Calculated properties

According to r²SCAN, Ti on Al's site in wurtzite AlN (P63mc) has a transition level above valence band (+1/0) of 3.25 eV and a transition level above valence band (0/-1) of 4.40 eV. At the r2SCAN with HSE06 band edges level, a phosphorus vacancy in Pb4O(BO3)(PO4) (P21/c) shows a transition level above valence band (0/-1) of 1.58 eV, a transition level below conduction band (0/-1) of 2.33 eV, a transition level above valence band (-1/-4) of 1.80 eV, a transition level below conduction band (-1/-4) of 2.11 eV, a transition level above valence band (-4/-5) of 2.02 eV and a transition level below conduction band (-4/-5) of 1.89 eV. According to DD-RSH-CAM, a lithium interstitial defect in rutile zinc fluoride has a transition level above valence band (+1/0) of 10.17 eV and a transition level below conduction band (+1/0) of 0.11 eV. According to r2SCAN+rVV10 with HSE06 band edges, a selenium vacancy in SbSe2 (C2/m) (site 4i at 0.41 0 0.44) (remark: further charges may be stable) has a transition level above valence band (0/-2) of 0.79 eV and a transition level below conduction band (0/-2) of 0.41 eV. At the DD-RSH-CAM level, yttrium incorporated on the strontium sublattice in KSrCoH6 (F-43m) (remark: further charges may be stable) shows a transition level above valence band (+1/0) of 5.04 eV and a transition level below conduction band (+1/0) of 1.88 eV. According to r2SCAN with HSE06 band edges, praseodymium incorporated on the potassium sublattice in K3MnCrO8 (R3m) (site 3a at 0 0 0) (remark: further charges may be stable; 4f levels left out) has a transition level above valence band (+2/+1) of 0.51 eV and a transition level below conduction band (+2/+1) of 1.54 eV. At the r2SCAN with HSE06 band edges level, a hydrogen interstitial defect in monoclinic barium orthotitanate shows a transition level above valence band (+1/-1) of 3.81 eV and a transition level below conduction band (+1/-1) of 1.93 eV. At the r2SCAN+rVV10 with HSE06 band edges level, fluorine incorporated on the oxygen sublattice in tritin tetroxide (P21/c) (site 4e at 0.23 0.68 0.5) shows a transition level above valence band (+1/-1) of 1.98 eV and a transition level below conduction band (+1/-1) of 0.51 eV. According to r2SCAN with HSE06 band edges, O vacancy in Ba5Ta4O15 (P-3m1) (site 6i at 0.16 0.84 0.39) (remark: further charges may be stable) has a transition level above valence band (+2/+1) of 3.64 eV and a transition level below conduction band (+2/+1) of 0.89 eV. At the HSE level, a hydrogen interstitial defect in SrMgP3O2N5 (P21/c) shows a transition level above valence band (+1/-1) of 3.16 eV and a transition level below conduction band (+1/-1) of 2.45 eV. According to r2SCAN+rVV10 with HSE06 band edges, selenium incorporated on the antimony sublattice in KSb (P21/c) (site 4e at 0.32 0.6 0.29) has a transition level above valence band (+1/0) of 0.54 eV, a transition level below conduction band (+1/0) of 0.69 eV, a transition level above valence band (0/-1) of 0.79 eV and a transition level below conduction band (0/-1) of 0.44 eV. At the HSE level, Te vacancy in Sc2GeTe4 (C2/m) (site 4i at 0.12 0 0.46) (remark: further charges may be stable) shows a transition level above valence band (+2/+1) of 0.80 eV, a transition level below conduction band (+2/+1) of 0.00 eV, a transition level above valence band (+1/0) of 0.80 eV and a transition level below conduction band (+1/0) of 0.00 eV. According to DD-RSH-CAM, fluorine incorporated on the sulfur sublattice in Cu4CdZnSn2S8 (P-42m) (site 4n at 0.26 0.26 0.14) has a transition level above valence band (+1/-1) of 1.13 eV and a transition level below conduction band (+1/-1) of 0.40 eV. According to HSE, nitrogen incorporated on the tellurium sublattice in InSiTe3 (P-31m) has a transition level above valence band (0/-1) of 0.02 eV and a transition level below conduction band (0/-1) of 0.93 eV. According to DD-RSH-CAM, a nitrogen vacancy in BaSi6ON8 (Imm2) (site 4c at 0.23 0 0.44) has a transition level above valence band (+1/-1) of 4.38 eV, a transition level below conduction band (+1/-1) of 2.34 eV, a transition level above valence band (-1/-2) of 5.68 eV, a transition level below conduction band (-1/-2) of 1.05 eV, a transition level above valence band (-2/-3) of 6.19 eV and a transition level below conduction band (-2/-3) of 0.53 eV. According to HSE, aluminum incorporated on the silicon sublattice in ZnSiAsP (I212121) has a transition level above valence band (0/-1) of 0.04 eV and a transition level below conduction band (0/-1) of 1.78 eV. At the HSE level, interstitial H in Cu2ZnSiSe4 (Pmn21) shows a transition level above valence band (+1/-1) of 0.73 eV and a transition level below conduction band (+1/-1) of 1.02 eV. According to r2SCAN with HSE06 band edges, O vacancy in Sr2MgUO6 (P21/c) (site 4e at 0.18 0.21 0.46) (remark: further charges may be stable) has a transition level above valence band (+2/+1) of 2.42 eV and a transition level below conduction band (+2/+1) of 1.62 eV. At the r2SCAN+rVV10 with HSE06 band edges level, manganese incorporated on the cadmium sublattice in rubidium cadmium chloride (Pnma) shows a transition level above valence band (+2/+1) of 0.47 eV, a transition level below conduction band (+2/+1) of 4.65 eV, a transition level above valence band (+1/0) of 1.42 eV and a transition level below conduction band (+1/0) of 3.69 eV. At the r2SCAN with HSE06 band edges level, nitrogen incorporated on the sulfur sublattice in Hg2ZnS3 (Cmc21) (site 4a at 0 0.36 0.85) shows a transition level above valence band (+2/+1) of 0.29 eV, a transition level below conduction band (+2/+1) of 0.97 eV, a transition level above valence band (+1/-1) of 0.45 eV and a transition level below conduction band (+1/-1) of 0.81 eV. According to HSE, a nitrogen vacancy in Cu(C4H4N2)(SCN) (P21) (site 2a at 0.13 0.93 0.42) has a transition level above valence band (0/-1) of 0.68 eV and a transition level below conduction band (0/-1) of 1.82 eV. According to HSE, a gallium-on-sulfur antisite in chalcopyrite silver gallium sulfide (I-42d) (remark: further charges may be stable) has a transition level above valence band (+3/+1) of 0.32 eV, a transition level below conduction band (+3/+1) of 1.96 eV, a transition level above valence band (+1/0) of 1.33 eV, a transition level below conduction band (+1/0) of 0.94 eV, a transition level above valence band (0/-1) of 1.78 eV and a transition level below conduction band (0/-1) of 0.50 eV. According to DD-RSH-CAM, a hydrogen interstitial defect in Hf3ZrO8 (P1) has a transition level above valence band (+1/-1) of 4.67 eV and a transition level below conduction band (+1/-1) of 2.11 eV. According to r²SCAN, germanium incorporated on the gallium sublattice paired with a fluorine interstitial defect in wurtzite gallium nitride has a transition level above valence band (+2/0) of -0.40 eV. According to PBE0, carbon incorporated on the oxygen sublattice paired with nitrogen incorporated on the oxygen sublattice in monoclinic zirconia (remark: C_O–N_O(+7) may not be converged; a level of C_O–N_O may be missing) has a transition level above valence band (+7/+5) of 0.82 eV. At the HSE level, vanadium incorporated on the calcium sublattice in Sr3CaO4 (Cmmm) shows a transition level above valence band (+3/+2) of 1.25 eV, a transition level below conduction band (+3/+2) of 3.57 eV, a transition level above valence band (+2/+1) of 2.25 eV, a transition level below conduction band (+2/+1) of 2.56 eV, a transition level above valence band (+1/0) of 2.91 eV and a transition level below conduction band (+1/0) of 1.90 eV. According to HSE, titanium incorporated on the aluminum sublattice in B3 aluminum antimonide has a transition level above valence band (+1/0) of 0.15 eV, a transition level below conduction band (+1/0) of 1.61 eV, a transition level above valence band (0/-1) of 1.01 eV and a transition level below conduction band (0/-1) of 0.75 eV. At the HSE level, Al on Si's site in Zn2SiO4 (I-42d) (remark: further charges may be stable) shows a transition level above valence band (0/-1) of 1.05 eV and a transition level below conduction band (0/-1) of 3.68 eV. At the r2SCAN with HSE06 band edges level, yttrium incorporated on the barium sublattice in barium hexafluorotitanate (R-3m) (remark: further charges may be stable) shows a transition level above valence band (+1/0) of 4.50 eV and a transition level below conduction band (+1/0) of 2.21 eV. At the r2SCAN+rVV10 with HSE06 band edges level, zinc incorporated on the copper sublattice in Cu2MgSnTe4 (I-4) (site 2a at 0 0 0) shows a transition level above valence band (+1/0) of 0.69 eV and a transition level below conduction band (+1/0) of 0.02 eV. At the r²SCAN level, carbon incorporated on the oxygen sublattice in baddeleyite-type hafnium oxide shows a transition level above valence band (+4/+3) of 1.74 eV, a transition level above valence band (+3/+1) of 2.06 eV and a transition level above valence band (+1/-2) of 2.19 eV. At the r2SCAN with HSE06 band edges level, interstitial Al in rutile TiO2 (P42/mnm) (remark: further charges may be stable) shows a transition level above valence band (+3/+2) of 3.21 eV and a transition level below conduction band (+3/+2) of 0.17 eV.